Relaxed structures from a DFT study of a Ga vacancy near the interface of pseudomorphic Al0.5Ga0.5N on GaN(0001)

They can include metastable forms and reference structures, such as a clean host or a free molecule. Learned potentials proposed many of the starting structures, and made any amorphous part.

A periodic cell (Al80Ga239N320, charge +2, net moment 1 μB), relaxed in HSE06:
639
Lattice="12.7344 11.0283 0 -12.7344 11.0283 0 0 0 25.6158" pbc="T T T"
N -0.001 1.841 0.731
N -4.782 4.595 0.679
N -1.594 4.597 0.726
N 1.585 4.595 0.688
N 4.772 4.598 0.736
N -6.374 7.355 0.682
N -3.186 7.355 0.724
N -0.006 7.352 0.681
N 3.182 7.353 0.73
N 6.36 7.351 0.688
N -11.144 10.115 0.733
N -7.966 10.114 0.688
N -4.779 10.115 0.729
N -1.598 10.11 0.681
N 1.591 10.111 0.726
N 4.77 10.107 0.683
N 7.956 10.11 0.729
N 11.137 10.111 0.686
N -9.557 12.868 0.69
N -6.371 12.871 0.735
N -3.191 12.868 0.686
N -0.001 12.87 0.726
N 3.178 12.866 0.681
N 6.365 12.868 0.725
N 9.546 12.866 0.682
N -4.784 15.624 0.69
N -1.595 15.627 0.73
N 1.586 15.626 0.683
N 4.773 15.627 0.725
N -3.187 18.383 0.732
N -0.006 18.384 0.686
N 3.181 18.387 0.73
Ga -3.195 3.674 1.33
Ga -0.002 3.68 1.348
Ga 3.174 3.676 1.34
Ga -4.786 6.432 1.329
Ga -1.593 6.438 1.343
Ga 1.582 6.434 1.334
Ga -6.378 9.191 1.335
Ga -3.184 9.196 1.343
Ga -0.009 9.19 1.33
Ga 3.185 9.194 1.349
Ga 6.358 9.188 1.337
Ga 9.551 9.195 1.35
Ga -7.969 11.948 1.343
Ga -1.601 11.948 1.331
Ga 4.766 11.945 1.332
Ga 11.134 11.947 1.336
Ga 1.593 11.952 1.344
Ga 7.959 11.951 1.346
Ga -3.193 14.705 1.338
Ga 0.001 14.71 1.347
Ga 3.174 14.703 1.331
Ga 6.367 14.708 1.343
Ga -4.785 17.46 1.341
Ga 1.583 17.462 1.335
Ga 4.775 17.467 1.346
Ga -0.008 20.219 1.338
Ga 4.775 6.437 1.354
Ga -9.55 9.197 1.353
Ga -11.142 11.954 1.354
Ga -4.776 11.954 1.352
Ga -6.367 14.71 1.357
Ga -1.591 17.467 1.35
N -3.197 3.677 3.295
N -0.009 3.68 3.31
N 3.171 3.681 3.31
N -4.789 6.437 3.293
N -1.6 6.438 3.302
N 1.581 6.438 3.301
N 4.768 6.434 3.318
N -9.557 9.2 3.315
N -6.38 9.197 3.301
N -3.192 9.197 3.302
N -0.01 9.194 3.294
N 3.179 9.191 3.31
N 6.358 9.187 3.303
N 9.546 9.194 3.31
N 4.766 11.946 3.296
N 7.953 11.948 3.305
N -11.146 11.956 3.318
N -7.97 11.955 3.312
N -4.785 11.956 3.313
N -1.602 11.952 3.295
N 1.587 11.951 3.303
N 11.136 11.95 3.303
N -6.377 14.71 3.321
N -3.196 14.71 3.304
N -0.006 14.71 3.306
N 3.173 14.706 3.295
N 6.359 14.707 3.301
N -4.787 17.463 3.309
N -1.597 17.468 3.31
N 1.582 17.466 3.299
N 4.768 17.467 3.305
N -0.006 20.225 3.305
Ga -0.009 1.842 3.937
Ga -4.787 4.6 3.927
Ga -1.607 4.599 3.924
Ga 1.578 4.603 3.929
Ga 4.763 4.597 3.941
Ga -6.377 7.358 3.93
Ga -3.197 7.357 3.922
Ga -0.011 7.359 3.927
Ga 3.174 7.354 3.937
Ga 6.358 7.353 3.943
Ga -11.151 10.117 3.94
Ga -7.966 10.118 3.942
Ga -4.785 10.114 3.928
Ga -1.6 10.116 3.927
Ga 1.583 10.113 3.926
Ga 4.769 10.112 3.934
Ga 7.95 10.11 3.932
Ga 11.136 10.113 3.937
Ga -9.559 12.875 3.945
Ga -6.377 12.871 3.943
Ga -3.189 12.873 3.933
Ga -0.007 12.87 3.926
Ga 3.178 12.87 3.93
Ga 6.358 12.868 3.927
Ga 9.542 12.869 3.931
Ga -4.784 15.627 3.944
Ga -1.599 15.628 3.931
Ga 1.586 15.628 3.932
Ga 4.765 15.627 3.926
Ga -3.192 18.383 3.934
Ga -0.005 18.387 3.936
Ga 3.175 18.385 3.931
N -0.005 1.845 5.911
N -4.792 4.601 5.888
N -1.612 4.601 5.889
N 1.567 4.607 5.897
N 4.751 4.592 5.921
N 3.173 7.347 5.911
N 6.348 7.345 5.914
N -6.382 7.363 5.893
N -3.203 7.361 5.884
N -0.017 7.36 5.891
N -11.15 10.129 5.912
N -7.971 10.129 5.912
N -4.788 10.118 5.893
N -1.604 10.118 5.888
N 1.583 10.112 5.89
N 4.766 10.107 5.898
N 7.946 10.106 5.897
N 11.135 10.115 5.901
N -9.562 12.887 5.923
N -6.382 12.875 5.919
N -3.193 12.875 5.896
N -0.008 12.872 5.889
N 3.176 12.87 5.891
N 6.356 12.867 5.89
N 9.539 12.867 5.894
N -4.796 15.624 5.914
N -1.604 15.63 5.896
N 1.582 15.631 5.893
N 4.763 15.629 5.889
N -3.196 18.383 5.899
N -0.008 18.392 5.9
N 3.172 18.392 5.895
Ga -3.206 3.679 6.513
Ga -0.024 3.689 6.516
Ga 3.144 3.698 6.526
Ga -4.792 6.439 6.515
Ga -1.615 6.442 6.508
Ga 1.567 6.443 6.517
Ga 4.76 6.426 6.542
Ga -9.561 9.197 6.529
Ga -6.377 9.199 6.523
Ga -3.195 9.197 6.515
Ga -0.014 9.202 6.513
Ga 3.172 9.194 6.522
Ga 6.355 9.188 6.529
Ga 9.541 9.193 6.526
Ga 4.766 11.949 6.521
Ga 7.945 11.946 6.521
Ga -11.147 11.962 6.543
Ga -7.974 11.962 6.543
Ga -4.78 11.952 6.523
Ga -1.598 11.955 6.518
Ga 1.584 11.952 6.518
Ga 11.13 11.952 6.523
Ga -6.386 14.71 6.543
Ga -3.192 14.71 6.526
Ga -0.009 14.71 6.521
Ga 3.173 14.708 6.52
Ga 6.351 14.706 6.518
Ga -4.784 17.466 6.532
Ga -1.599 17.469 6.526
Ga 1.583 17.468 6.524
Ga 4.762 17.466 6.521
Ga -0.006 20.228 6.53
N -3.213 3.676 8.473
N -0.037 3.695 8.49
N 3.094 3.727 8.533
N -4.798 6.439 8.476
N -1.622 6.445 8.47
N 1.554 6.448 8.49
N 4.748 6.39 8.543
N -9.56 9.207 8.496
N -6.384 9.209 8.488
N -3.197 9.2 8.478
N -0.016 9.205 8.472
N 3.171 9.179 8.489
N 6.352 9.169 8.495
N 9.546 9.194 8.491
N 1.585 11.948 8.481
N 4.765 11.938 8.483
N 7.946 11.939 8.485
N -11.121 11.991 8.543
N -7.988 11.988 8.537
N -4.781 11.955 8.488
N -1.599 11.957 8.479
N 11.14 11.959 8.487
N -6.414 14.713 8.54
N -3.201 14.714 8.491
N -0.011 14.711 8.485
N 3.172 14.706 8.48
N 6.348 14.702 8.481
N -4.789 17.462 8.496
N -1.597 17.473 8.491
N 1.583 17.471 8.485
N 4.76 17.468 8.484
N 0.006 20.243 8.496
Ga -0.017 1.858 9.109
Ga -4.801 4.6 9.107
Ga -1.644 4.613 9.098
Ga 4.702 4.552 9.13
Ga 3.155 7.348 9.11
Ga 6.349 7.334 9.127
Ga -6.385 7.361 9.109
Ga -3.213 7.362 9.105
Ga -0.045 7.378 9.096
Ga -11.14 10.133 9.128
Ga -7.972 10.122 9.116
Ga -4.783 10.112 9.114
Ga -1.604 10.121 9.108
Ga 1.578 10.112 9.108
Ga 4.764 10.103 9.113
Ga 7.945 10.101 9.116
Ga 11.137 10.12 9.115
Ga -6.357 12.862 9.127
Ga -3.181 12.874 9.113
Ga -0.004 12.871 9.112
Ga 3.178 12.868 9.11
Ga 6.353 12.863 9.113
Ga 9.534 12.869 9.106
Ga -9.55 12.95 9.13
Ga -4.787 15.63 9.119
Ga -1.599 15.632 9.115
Ga 1.585 15.63 9.112
Ga 4.76 15.626 9.113
Ga -3.192 18.385 9.12
Ga -0.001 18.396 9.115
Ga 3.172 18.388 9.117
Ga 1.497 4.645 9.167
N 0.029 1.915 11.069
N -4.79 4.596 11.065
N -1.629 4.611 11.056
N 3.128 7.273 11.072
N 6.303 7.266 11.09
N -6.382 7.363 11.068
N -3.214 7.357 11.065
N -0.038 7.361 11.051
N -7.968 10.146 11.077
N -4.778 10.104 11.076
N -1.596 10.114 11.067
N 1.584 10.095 11.07
N 4.758 10.075 11.072
N 7.936 10.08 11.079
N 11.152 10.139 11.074
N -11.109 10.208 11.094
N -6.323 12.841 11.087
N -3.167 12.874 11.072
N 0.003 12.867 11.074
N 3.185 12.862 11.068
N 6.356 12.852 11.074
N 9.547 12.866 11.065
N -4.803 15.618 11.08
N -1.598 15.636 11.078
N 1.59 15.635 11.07
N 4.763 15.626 11.075
N -3.201 18.38 11.082
N 0.007 18.417 11.075
N 3.173 18.404 11.08
N 4.548 4.3 11.287
N -9.405 13.207 11.279
Ga 0.027 3.786 11.621
Ga 1.504 6.35 11.633
Ga -3.206 3.673 11.706
Ga -4.797 6.431 11.709
Ga -1.628 6.446 11.686
Ga -9.549 9.209 11.717
Ga -6.366 9.187 11.717
Ga -3.182 9.188 11.701
Ga -0.011 9.192 11.709
Ga 3.16 9.163 11.699
Ga 6.342 9.154 11.715
Ga 9.554 9.198 11.704
Ga -4.722 11.925 11.716
Ga -1.579 11.947 11.715
Ga 1.596 11.944 11.7
Ga 4.766 11.929 11.711
Ga 7.95 11.934 11.699
Ga 11.143 11.978 11.709
Ga -3.173 14.705 11.72
Ga 0.004 14.709 11.702
Ga 3.176 14.701 11.712
Ga 6.355 14.698 11.7
Ga -4.786 17.454 11.729
Ga -1.587 17.479 11.705
Ga 1.587 17.47 11.716
Ga 4.765 17.465 11.704
Ga 0.011 20.256 11.716
Ga 4.692 6.394 11.753
Ga -7.86 11.932 11.763
Ga -11.154 12.04 11.75
Ga -6.302 14.629 11.752
N 3.58 3.443 11.882
N 3.319 3.568 13.305
N 0.056 3.697 13.583
N -1.562 6.446 13.637
N 1.568 6.39 13.611
N 3.215 9.186 13.646
N -3.207 3.654 13.67
N -4.803 6.408 13.675
N 4.808 6.432 13.667
N -9.51 9.209 13.663
N -6.383 9.161 13.68
N -3.143 9.199 13.654
N -0.023 9.162 13.672
N 6.338 9.157 13.676
N 9.589 9.21 13.655
N -7.935 11.899 13.693
N -1.607 11.922 13.68
N 4.747 11.916 13.676
N 11.127 11.939 13.669
N -11.096 11.971 13.663
N -4.716 11.951 13.664
N 1.629 11.955 13.652
N 7.994 11.957 13.651
N -6.284 14.694 13.674
N -3.194 14.682 13.682
N 0.039 14.719 13.655
N 3.157 14.681 13.678
N 6.4 14.714 13.653
N -4.798 17.437 13.688
N 1.566 17.445 13.681
N -1.554 17.483 13.657
N 4.808 17.476 13.656
N -0.019 20.211 13.677
Al 1.576 4.604 14.161
Ga 4.865 4.595 14.247
Al -0.005 7.343 14.238
Al -9.505 12.791 14.217
Ga 0.003 1.849 14.263
Al -4.775 4.587 14.259
Ga -1.588 4.597 14.25
Al -6.363 7.338 14.265
Ga -3.182 7.346 14.274
Ga 3.177 7.347 14.268
Al 6.382 7.35 14.27
Ga -11.133 10.098 14.284
Al -7.939 10.074 14.281
Ga -4.756 10.094 14.286
Al -1.584 10.101 14.263
Ga 1.597 10.105 14.274
Al 4.776 10.098 14.259
Ga 7.964 10.106 14.275
Al 11.148 10.113 14.261
Ga -6.315 12.84 14.313
Al -3.159 12.859 14.273
Ga 0.015 12.865 14.278
Al 3.188 12.859 14.261
Ga 6.371 12.86 14.274
Al 9.551 12.863 14.257
Al -4.733 15.623 14.282
Ga -1.57 15.627 14.281
Al 1.598 15.62 14.264
Ga 4.781 15.618 14.276
Ga -3.169 18.386 14.281
Al 0.007 18.382 14.264
Ga 3.19 18.373 14.282
N 1.608 4.547 16.053
N -0.015 7.315 16.131
N 9.527 12.843 16.15
N -9.561 12.861 16.097
N 0.041 1.856 16.208
N -4.797 4.57 16.153
N -1.54 4.602 16.203
N 4.809 4.591 16.184
N -6.392 7.328 16.159
N 6.34 7.323 16.155
N -3.144 7.359 16.227
N 3.216 7.356 16.213
N -11.102 10.13 16.23
N -7.981 10.085 16.165
N -4.735 10.117 16.238
N -1.613 10.08 16.156
N 1.628 10.117 16.227
N 4.747 10.08 16.152
N 7.992 10.12 16.229
N 11.119 10.093 16.153
N -3.202 12.842 16.164
N 3.158 12.842 16.155
N -6.319 12.873 16.247
N 0.038 12.879 16.233
N 6.402 12.876 16.229
N -4.794 15.601 16.166
N -1.553 15.64 16.235
N 1.567 15.603 16.158
N 4.811 15.636 16.232
N -3.147 18.396 16.234
N -0.025 18.365 16.157
N 3.219 18.395 16.235
Ga -3.181 3.666 16.795
Al 0.027 3.675 16.767
Ga 3.192 3.66 16.795
Ga -4.777 6.42 16.805
Al -1.575 6.427 16.786
Ga 1.595 6.409 16.777
Al 4.787 6.429 16.786
Al -9.538 9.188 16.806
Ga -6.363 9.175 16.815
Al -3.166 9.183 16.802
Ga 0.002 9.172 16.798
Al 3.194 9.187 16.795
Ga 6.363 9.181 16.805
Al 9.563 9.193 16.8
Ga -7.953 11.935 16.804
Al -4.747 11.939 16.814
Ga -1.586 11.933 16.809
Al 1.606 11.945 16.799
Ga 4.772 11.936 16.802
Al 7.97 11.946 16.797
Ga 11.14 11.942 16.799
Al -11.124 11.954 16.779
Al -6.342 14.698 16.802
Ga -3.175 14.693 16.815
Al 0.016 14.704 16.803
Ga 3.181 14.694 16.805
Al 6.38 14.701 16.798
Ga -4.773 17.455 16.812
Al -1.577 17.465 16.804
Ga 1.589 17.453 16.808
Al 4.787 17.459 16.802
Ga -0.003 20.214 16.807
N 0.054 3.698 18.66
N 3.161 3.654 18.74
N -1.548 6.446 18.677
N 1.569 6.398 18.733
N 4.815 6.441 18.675
N -9.511 9.209 18.695
N -3.142 9.203 18.693
N 3.224 9.199 18.686
N 9.592 9.21 18.691
N -11.094 11.972 18.671
N -4.733 11.962 18.701
N 1.633 11.96 18.691
N 8.001 11.964 18.689
N -6.329 14.723 18.688
N 0.04 14.72 18.695
N 6.409 14.72 18.69
N -1.551 17.481 18.695
N 4.815 17.478 18.694
N -3.202 3.656 18.751
N -4.8 6.411 18.76
N -6.392 9.169 18.766
N -0.023 9.161 18.753
N 6.341 9.166 18.759
N -7.987 11.929 18.754
N -1.615 11.923 18.764
N 4.75 11.922 18.759
N 11.124 11.931 18.753
N -3.208 14.683 18.767
N 3.158 14.682 18.761
N -4.8 17.441 18.764
N 1.566 17.442 18.763
N -0.023 20.202 18.761
Ga 0.021 1.845 19.323
Al -4.773 4.587 19.329
Ga -1.57 4.595 19.323
Al 1.595 4.586 19.328
Ga 4.791 4.596 19.337
Al -6.367 7.344 19.336
Ga -3.166 7.35 19.331
Al 0.002 7.339 19.323
Ga 3.197 7.348 19.325
Al 6.366 7.344 19.331
Ga -11.127 10.116 19.332
Al -7.959 10.103 19.335
Ga -4.758 10.108 19.341
Al -1.589 10.099 19.333
Ga 1.607 10.107 19.331
Al 4.774 10.1 19.331
Ga 7.973 10.111 19.334
Al 11.144 10.107 19.333
Al -9.549 12.86 19.333
Ga -6.351 12.868 19.337
Al -3.179 12.859 19.34
Ga 0.016 12.867 19.336
Al 3.184 12.858 19.332
Ga 6.381 12.867 19.332
Al 9.553 12.861 19.328
Al -4.773 15.618 19.337
Ga -1.575 15.627 19.339
Al 1.592 15.617 19.335
Ga 4.79 15.624 19.334
Ga -3.168 18.385 19.338
Al 0.001 18.377 19.336
Ga 3.198 18.382 19.337
N -4.805 4.572 21.221
N 1.563 4.571 21.216
N -6.398 7.331 21.226
N -0.027 7.326 21.214
N 6.333 7.328 21.222
N -7.99 10.091 21.225
N -1.621 10.085 21.224
N 4.743 10.085 21.222
N 11.111 10.09 21.223
N -9.582 12.847 21.221
N -3.214 12.844 21.229
N 3.152 12.843 21.223
N 9.521 12.844 21.22
N -4.808 15.601 21.227
N 1.56 15.603 21.226
N -0.032 18.362 21.227
N 0.037 1.857 21.283
N -1.553 4.609 21.283
N 4.808 4.609 21.292
N -3.147 7.366 21.29
N 3.217 7.363 21.285
N -11.108 10.131 21.291
N -4.741 10.125 21.298
N 1.626 10.122 21.29
N 7.992 10.124 21.293
N -6.334 12.883 21.294
N 0.034 12.882 21.295
N 6.401 12.881 21.291
N -1.558 15.641 21.297
N 4.81 15.64 21.293
N -3.151 18.397 21.296
N 3.217 18.399 21.296
Ga -3.188 3.668 21.86
Al 0.01 3.677 21.863
Ga 3.177 3.668 21.869
Ga -4.781 6.425 21.862
Al -1.581 6.432 21.86
Ga 1.586 6.424 21.863
Al 4.783 6.434 21.867
Al -9.543 9.194 21.867
Ga -6.374 9.183 21.867
Al -3.173 9.19 21.865
Ga -0.005 9.179 21.861
Al 3.192 9.189 21.863
Ga 6.359 9.182 21.864
Al 9.559 9.193 21.867
Ga -7.966 11.941 21.869
Al -4.766 11.949 21.869
Ga -1.597 11.938 21.866
Al 1.601 11.947 21.864
Ga 4.768 11.938 21.863
Al 7.968 11.949 21.863
Ga 11.137 11.942 21.861
Al -11.134 11.951 21.866
Al -6.358 14.706 21.87
Ga -3.19 14.698 21.868
Al 0.009 14.706 21.867
Ga 3.177 14.697 21.864
Al 6.376 14.705 21.863
Ga -4.783 17.455 21.867
Al -1.583 17.465 21.869
Ga 1.585 17.455 21.866
Al 4.783 17.463 21.866
Ga -0.006 20.214 21.865
N -3.216 3.657 23.819
N 0.037 3.696 23.759
N 3.15 3.657 23.826
N -4.809 6.414 23.821
N 1.559 6.412 23.821
N -1.555 6.452 23.756
N 4.81 6.452 23.762
N -9.516 9.213 23.762
N -6.403 9.173 23.825
N -3.149 9.21 23.76
N -0.033 9.169 23.82
N 3.219 9.207 23.758
N 6.333 9.169 23.823
N 9.587 9.211 23.762
N -7.994 11.93 23.826
N -1.626 11.928 23.824
N 4.742 11.926 23.821
N 11.111 11.929 23.821
N -11.107 11.97 23.762
N -4.742 11.969 23.764
N 1.627 11.966 23.759
N 7.995 11.967 23.759
N -6.334 14.725 23.765
N -3.219 14.686 23.827
N 0.035 14.725 23.762
N 3.149 14.685 23.822
N 6.403 14.724 23.758
N -4.81 17.442 23.826
N 1.558 17.444 23.825
N -1.557 17.483 23.764
N 4.81 17.483 23.761
N -0.033 20.202 23.824
Ga 0.005 1.842 24.392
Al -4.78 4.593 24.395
Ga -1.587 4.598 24.387
Al 1.587 4.593 24.401
Ga 4.78 4.599 24.396
Al -0.004 7.349 24.396
Al 6.363 7.35 24.402
Al -6.372 7.351 24.397
Ga -3.178 7.355 24.386
Ga 3.189 7.355 24.391
Ga -11.137 10.114 24.393
Al -7.964 10.109 24.402
Ga -4.771 10.113 24.391
Al -1.596 10.107 24.396
Ga 1.597 10.111 24.387
Al 4.771 10.106 24.398
Ga 7.964 10.112 24.39
Al 11.139 10.109 24.4
Al -9.555 12.865 24.404
Ga -6.363 12.871 24.396
Al -3.188 12.865 24.401
Ga 0.006 12.87 24.389
Al 3.18 12.864 24.396
Ga 6.372 12.869 24.387
Al 9.547 12.864 24.396
Al -4.78 15.622 24.403
Ga -1.587 15.628 24.392
Al 1.588 15.622 24.398
Ga 4.78 15.627 24.387
Ga -3.179 18.384 24.393
Al -0.004 18.381 24.4
Ga 3.188 18.386 24.391
